DFT results

Task: estimate the rVV10 result for a substitutional Bi impurity at the Se site in IrPS$_3$Se (P-1, No. 2) (1 of 6 replaced).
Answer: theoretical largest energy gap near the Fermi level 0.705 eV and theoretical E$_{LUMO}$ − E$_{HOMO}$ 0.000 eV